First-principles data

1. tetragonal Al2GeTe (#122): AMSET without the carriers' screening of phonons (r2SCAN's bands fitted to HSE06's, with spin-orbit coupling) polar optical phonon (POP) fraction of intrinsic electron scattering at 600 K 89 %, best-to-worst-axis S²σ ratio at 600 K from AMSET, at the electron concentration that maximizes the best-axis S²σ 1.8, AMSET-calculated best-axis power factor (PF) at 600 K, maximized over electron concentration 35.8 μW/(cm K²), electron conductivity σ_n at 600 K (10¹⁹ electrons/cm³, AMSET) 101 S/cm, electron drift mobility μ computed using AMSET at a carrier density of 10¹⁹ cm⁻³ and 600 K 63 cm²/(V s)
2. chalcopyrite copper aluminium disulphide: AMSET without the carriers' screening of phonons (r2SCAN's bands fitted to HSE06's, with spin-orbit coupling) polar optical phonon (POP) fraction of intrinsic electron scattering at 600 K 95 %, best-to-worst-axis S²σ ratio at 600 K from AMSET, at the electron concentration that maximizes the best-axis S²σ 1.2, AMSET-calculated best-axis power factor (PF) at 600 K, maximized over electron concentration 26.2 μW/(cm K²), electron conductivity σ_n at 600 K (10¹⁹ electrons/cm³, AMSET) 66 S/cm, electron drift mobility μ computed using AMSET at a carrier density of 10¹⁹ cm⁻³ and 600 K 41 cm²/(V s)
3. InSe3 (P1): AMSET without the carriers' screening of phonons (r2SCAN's bands fitted to HSE06's, with spin-orbit coupling) polar optical phonon (POP) fraction of intrinsic electron scattering at 600 K 91 %, best-to-worst-axis S²σ ratio at 600 K from AMSET, at the electron concentration that maximizes the best-axis S²σ 3.8, AMSET-calculated best-axis power factor (PF) at 600 K, maximized over electron concentration 12.9 μW/(cm K²), electron conductivity σ_n at 600 K (10¹⁹ electrons/cm³, AMSET) 47 S/cm, electron drift mobility μ computed using AMSET at a carrier density of 10¹⁹ cm⁻³ and 600 K 29 cm²/(V s)
4. rhombohedral magnesium carbodiimide (MgCN2) (#166): AMSET without the carriers' screening of phonons (r2SCAN's bands fitted to HSE06's, with spin-orbit coupling) polar optical phonon (POP) fraction of intrinsic electron scattering at 600 K 90 %, best-to-worst-axis S²σ ratio at 600 K from AMSET, at the electron concentration that maximizes the best-axis S²σ 1.6, AMSET-calculated best-axis power factor (PF) at 600 K, maximized over electron concentration 7.0 μW/(cm K²), electron conductivity σ_n at 600 K (10¹⁹ electrons/cm³, AMSET) 6 S/cm, electron drift mobility μ computed using AMSET at a carrier density of 10¹⁹ cm⁻³ and 600 K 4 cm²/(V s)
5. monoclinic SrZnB2O5 (#5): AMSET without the carriers' screening of phonons (r2SCAN's bands fitted to HSE06's, with spin-orbit coupling) polar optical phonon (POP) fraction of intrinsic electron scattering at 600 K 97 %, best-to-worst-axis S²σ ratio at 600 K from AMSET, at the electron concentration that maximizes the best-axis S²σ 1.4, AMSET-calculated best-axis power factor (PF) at 600 K, maximized over electron concentration 1.7 μW/(cm K²), electron conductivity σ_n at 600 K (10¹⁹ electrons/cm³, AMSET) 10 S/cm, electron drift mobility μ computed using AMSET at a carrier density of 10¹⁹ cm⁻³ and 600 K 6 cm²/(V s)
6. hexagonal diyttrium dioxide sulfide: AMSET without the carriers' screening of phonons (r2SCAN's bands fitted to HSE06's, with spin-orbit coupling) polar optical phonon (POP) fraction of intrinsic electron scattering at 600 K 100 %, best-to-worst-axis S²σ ratio at 600 K from AMSET, at the electron concentration that maximizes the best-axis S²σ 1.1, AMSET-calculated best-axis power factor (PF) at 600 K, maximized over electron concentration 5.0 μW/(cm K²), electron conductivity σ_n at 600 K (10¹⁹ electrons/cm³, AMSET) 14 S/cm, electron drift mobility μ computed using AMSET at a carrier density of 10¹⁹ cm⁻³ and 600 K 9 cm²/(V s)
7. monoclinic lanthanum diphosphide (LaP2) (#9): AMSET without the carriers' screening of phonons (r2SCAN's bands fitted to HSE06's, with spin-orbit coupling) polar optical phonon (POP) fraction of intrinsic electron scattering at 600 K 97 %, best-to-worst-axis S²σ ratio at 600 K from AMSET, at the electron concentration that maximizes the best-axis S²σ 1.5, AMSET-calculated best-axis power factor (PF) at 600 K, maximized over electron concentration 9.3 μW/(cm K²), electron conductivity σ_n at 600 K (10¹⁹ electrons/cm³, AMSET) 46 S/cm, electron drift mobility μ computed using AMSET at a carrier density of 10¹⁹ cm⁻³ and 600 K 28 cm²/(V s)
8. tetragonal CuCd2AlS4 (#82): AMSET without the carriers' screening of phonons (r2SCAN's bands fitted to HSE06's, with spin-orbit coupling) polar optical phonon (POP) fraction of intrinsic electron scattering at 600 K 95 %, best-to-worst-axis S²σ ratio at 600 K from AMSET, at the electron concentration that maximizes the best-axis S²σ 1.1, AMSET-calculated best-axis power factor (PF) at 600 K, maximized over electron concentration 4.1 μW/(cm K²), electron conductivity σ_n at 600 K (10¹⁹ electrons/cm³, AMSET) 93 S/cm, electron drift mobility μ computed using AMSET at a carrier density of 10¹⁹ cm⁻³ and 600 K 58 cm²/(V s)
9. tetragonal BiGa2S4 (#126): AMSET without the carriers' screening of phonons (r2SCAN's bands fitted to HSE06's, with spin-orbit coupling) polar optical phonon (POP) fraction of intrinsic electron scattering at 600 K 96 %, best-to-worst-axis S²σ ratio at 600 K from AMSET, at the electron concentration that maximizes the best-axis S²σ 1.3, AMSET-calculated best-axis power factor (PF) at 600 K, maximized over electron concentration 1.5 μW/(cm K²), electron conductivity σ_n at 600 K (10¹⁹ electrons/cm³, AMSET) 1 S/cm, electron drift mobility μ computed using AMSET at a carrier density of 10¹⁹ cm⁻³ and 600 K 1 cm²/(V s)